Simulation summary

With DFT-r2SCAN, we obtain for CdHgMg2S4 (I-42m) a ΔHf of -1.07 eV atom⁻¹.
With HSE06+D3, we obtain for Cd(OH)Cl (P63mc) a ΔHf of -1.23 eV atom⁻¹. As measured, it has a formation enthalpy of -119 kcal/mol, or -1.29 eV/atom (298 K).
With DFT-r2SCAN, we obtain for Ta7Ni6 (R-3m) a ΔHf of -0.27 eV atom⁻¹.
With DFT-r2SCAN, we obtain for delafossite AlAgO2 (R-3m) a ΔHf of -2.19 eV atom⁻¹.